RuMo3N4 (space group P-3m1, No. 164); GGA-PBEsol; cell volume per atom: 9.8 Å^3/atom